DFT results

At the DFT-HSE06 level, Cs2S4O13 (space group P-1) shows a computed bandgap energy of 6.95 eV.
According to r2SCAN+rVV10, RaB2O4 (space group Pbcn) has a computed bandgap energy of 4.77 eV.
At the DFT-HSE06 level, AgInF6 (space group R-3) shows a computed bandgap energy of 2.90 eV.
According to DFT-HSE06, ordered Mg0.5Zn0.5O (space group I-42d) has a computed bandgap energy of 3.76 eV. Measurements on Mg0.5Zn0.5O (alloy) find a band gap of 4.5 eV (film, metastable solid solution).
According to DFT-r2SCAN, HfIrZn (space group Cmcm) has a computed bandgap energy of 0.00 eV.
At the HSE06 with spin-orbit coupling level, HgW2S4 (space group P-3m1) shows a computed bandgap energy of 0.27 eV.
At the DFT-HSE06 level, TlLuO2 (space group R-3m) shows a computed bandgap energy of 1.93 eV.
According to DFT-HSE06, CaLa4CeNb6O24 (space group P-1) has a computed bandgap energy of 3.11 eV.